Crystal	Symmetry	System	Method	Remark	Result
Mo₃Cd	Pm3̄n	-	HSE	doubtful: the average over energy may be far from the value at the Fermi level itself, and can even change the other way	DOS within ~0.4 eV of EF 0.454 states/eV per atom
Pt₃PdCoNiSi₃Ge₃	Pm	1 + 1 superlattice	r²SCAN	-	D_calc 10.85 g/cm^3; mean NN distance 2.389 Å; lattice constant a 4.910 Å; unit-cell parameter b 3.418 Å; c-axis lattice parameter 10.14 Å; β (conventional cell) 90.06 °
ZrSnO₄	P4̄2₁m	2 + 2 superlattice	r²SCAN	-	V/N 12.5 Å³/atom
ZrTiSe₂S₂	Pm	1 + 1 superlattice	rev-vdW-DF2	-	V/N 22.0 Å³/atom
Ba3PtPd8	R-3m	-	GGA-PBEsol	-	calculated bandgap 0.00 eV
Cs₂NiRhS₄	P2/m	1 + 1 superlattice	GGA-PBEsol	-	net magnetization 0.12 μB per atom
Zr4TeSe	C2/m	-	GGA-PBEsol	-	V/N 22.4 Å³/atom
Cu5Pt5InPb	Pmm2	2 + 2 superlattice	HSE	doubtful: it includes the strain energy of another functional's geometry	formation energy per atom -0.18 eV per atom
CdPbAsP	I2₁2₁2₁	1 + 1 superlattice	GGA-PBEsol	-	V/N 28.0 Å³/atom
AuPO₂	Pm	-	HSE06+D3	-	lattice constant a 4.369 Å; unit-cell parameter b 2.741 Å; c-axis lattice parameter 5.263 Å; D_calc 6.963 g/cm^3; mean NN distance 1.688 Å; β (conventional cell) 100.5 °
LuOBr	-	2D sheet, two layers, turned 180°, Br over O	rVV10	-	bilayer binding energy 0.291 J/m²
Ag₂ZnCdInGa	Pm	1 + 1 superlattice	GGA-PBEsol	-	DOS within ~0.4 eV of EF 0.313 states/eV per atom